Nb2B3 (Cmcm); r2SCAN; formation energy: -0.82 eV per atom